First-principles data

According to DFT (r2SCAN), ScFe4Ge2 (P42/mnm) has a Sc 3d orbital occupancy per atom of 1.9, a barycentre of the filled part of the Sc 3d band referenced to the Fermi energy of -2.05 eV, a Fe 3d orbital occupancy per atom of 6.8, a barycentre of the filled part of the Fe 3d band referenced to the Fermi energy of -2.71 eV, a Ge 4s orbital occupancy per atom of 1.4 and a barycentre of the filled part of the Ge 4s band referenced to the Fermi energy of -9.59 eV. According to DFT (r2SCAN), LaScNi2 (R-3m) has a La 5d orbital occupancy per atom of 2.5, a barycentre of the filled part of the La 5d band referenced to the Fermi energy of -1.85 eV, a La 4f orbital occupancy per atom of 0.2, a barycentre of the filled part of the La 4f band referenced to the Fermi energy of -1.39 eV, a Sc 3d orbital occupancy per atom of 1.8 and a barycentre of the filled part of the Sc 3d band referenced to the Fermi energy of -1.79 eV. According to DFT (r2SCAN), BaPd6Sb4 (P-6m2) has a Sb 5p orbital occupancy per atom of 3.5 and a barycentre of the filled part of the Sb 5p band referenced to the Fermi energy of -3.77 eV. According to r2SCAN+rVV10, RbLaCl4 (Pnma) has a Rb 4p orbital occupancy per atom of 6.0, a Rb 4p-band center vs. VBM (occupied states) of -8.31 eV, a La 5d orbital occupancy per atom of 1.5, a La 4f orbital occupancy per atom of 0.2, a La 4f-band center vs. VBM (occupied states) of -1.26 eV and a Cl 3p orbital occupancy per atom of 5.5. At the DFT (r2SCAN) level, V3CrIn2C2 (P3m1) shows a V 3d orbital occupancy per atom of 3.9, a barycentre of the filled part of the V 3d band referenced to the Fermi energy of -2.47 eV, a Cr 3d orbital occupancy per atom of 5.0, a barycentre of the filled part of the Cr 3d band referenced to the Fermi energy of -2.52 eV, an In 5s orbital occupancy per atom of 1.1 and a barycentre of the filled part of the In 5s band referenced to the Fermi energy of -6.05 eV. At the r2SCAN+rVV10 level, CaLa4Sb5 (Immm) shows a La 5d orbital occupancy per atom of 2.0, a La 4f orbital occupancy per atom of 0.1, a barycentre of the filled part of the La 4f band referenced to the Fermi energy of -0.72 eV, a Sb 5s orbital occupancy per atom of 1.6, a barycentre of the filled part of the Sb 5s band referenced to the Fermi energy of -8.02 eV and a Sb 5p orbital occupancy per atom of 4.0. At the r2SCAN+rVV10 level, RbKCdI4 (P21/m) shows a Rb 4p orbital occupancy per atom of 6.0, a Rb 4p-band center vs. VBM (occupied states) of -10.04 eV, a K 3p orbital occupancy per atom of 6.0, a K 3p-band center vs. VBM (occupied states) of -12.83 eV, a Cd 4d orbital occupancy per atom of 10 and a Cd 4d-band center vs. VBM (occupied states) of -7.65 eV. According to DFT (r2SCAN), Sc2Ni12Ge7 (P-6) has a Sc 3d orbital occupancy per atom of 1.9, a barycentre of the filled part of the Sc 3d band referenced to the Fermi energy of -2.36 eV, a Ni 3d orbital occupancy per atom of 8.9, a barycentre of the filled part of the Ni 3d band referenced to the Fermi energy of -2.16 eV, a Ge 4s orbital occupancy per atom of 1.5 and a barycentre of the filled part of the Ge 4s band referenced to the Fermi energy of -9.74 eV. At the DFT (r2SCAN) level, CaCuP (P-6m2) shows a Cu 3d orbital occupancy per atom of 9.8, a barycentre of the filled part of the Cu 3d band referenced to the Fermi energy of -3.54 eV, a P 3p orbital occupancy per atom of 4.7 and a barycentre of the filled part of the P 3p band referenced to the Fermi energy of -3.28 eV. According to r2SCAN+U, Cs3AcNp2O9 (P-3m1) has a Cs 5p orbital occupancy per atom of 5.9, a Cs 5p-band center vs. VBM (occupied states) of -6.42 eV, an Ac 6d orbital occupancy per atom of 1.1, an Ac 6d-band center vs. VBM (occupied states) of -2.77 eV, an Ac 5f orbital occupancy per atom of 0.5 and an Ac 5f-band center vs. VBM (occupied states) of -2.14 eV. According to r2SCAN+rVV10, AlSi2Te6 (C2/c) has an Al 3p orbital occupancy per atom of 1.9, a Si 3p orbital occupancy per atom of 2.5, a Te 5s orbital occupancy per atom of 1.8, a barycentre of the filled part of the Te 5s band referenced to the Fermi energy of -10.76 eV, a Te 5p orbital occupancy per atom of 4.2 and a barycentre of the filled part of the Te 5p band referenced to the Fermi energy of -2.39 eV. According to DFT (r2SCAN), Ti3MnAl3Ge2 (P-62m) has a Ti 3d orbital occupancy per atom of 2.9, a barycentre of the filled part of the Ti 3d band referenced to the Fermi energy of -2.03 eV, a Mn 3d orbital occupancy per atom of 6.1, a barycentre of the filled part of the Mn 3d band referenced to the Fermi energy of -1.95 eV, an Al 3p orbital occupancy per atom of 2.3 and a barycentre of the filled part of the Al 3p band referenced to the Fermi energy of -4.22 eV. According to DFT (r2SCAN), Ba3InGa3 (C2/m) has a Ba 5p orbital occupancy per atom of 5.9, a barycentre of the filled part of the Ba 5p band referenced to the Fermi energy of -14.06 eV, an In 5s orbital occupancy per atom of 1.3, a barycentre of the filled part of the In 5s band referenced to the Fermi energy of -5.39 eV, an In 5p orbital occupancy per atom of 2.4 and a barycentre of the filled part of the In 5p band referenced to the Fermi energy of -2.28 eV. According to r2SCAN+rVV10, C16H13BBrNO2 (P21) has a C 2p orbital occupancy per atom of 2.8, a C 2p-band center vs. VBM (occupied states) of -4.61 eV, a H 1s orbital occupancy per atom of 0.7, a H 1s-band center vs. VBM (occupied states) of -5.32 eV, a B 2p orbital occupancy per atom of 1.3 and a B 2p-band center vs. VBM (occupied states) of -4.75 eV. At the DFT (r2SCAN) level, Hf3Co2RhGa3 (P-62m) shows a Ga 4s orbital occupancy per atom of 1.1, a barycentre of the filled part of the Ga 4s band referenced to the Fermi energy of -7.14 eV, a Ga 4p orbital occupancy per atom of 2.4 and a barycentre of the filled part of the Ga 4p band referenced to the Fermi energy of -3.07 eV. At the DFT (r2SCAN) level, FeRh6B3 (Cm) shows a Fe 3d orbital occupancy per atom of 6.5, a barycentre of the filled part of the Fe 3d band referenced to the Fermi energy of -3.49 eV, a Rh 4d orbital occupancy per atom of 8.2, a barycentre of the filled part of the Rh 4d band referenced to the Fermi energy of -3.12 eV, a B 2p orbital occupancy per atom of 2.4 and a barycentre of the filled part of the B 2p band referenced to the Fermi energy of -4.84 eV.